- SnSSe, 2D sheet, on the lattice of WSSe: DFT (PBEsol) (remark: doubtful) work function 5.41 eV
- BC8 Si, at 4.5 GPa: WC lowest optical phonon at the zone centre (negative if imaginary) 137.3 cm⁻¹
- Cu10Hg2Sb4S13 (I-42m, #121), -2% biaxial strain in the (001) plane: DFT (PBEsol) strain normal to the (001) plane 2.733 %
- BiScO3 (P4mm, #99): HSE06 hybrid DFT calculated band gap 2.26 eV